We ran LDA on the (110) surface of Co2PdNi2 (space group I4mm) (5.3 Å film) and found that its surface energy is 2.67 J/m².
When the SnSiGe₂(112̄0) surface (space group #156) (H-terminated 4.1 Å slab) is calculated with PBEsol, the ionization potential is 5.38 eV.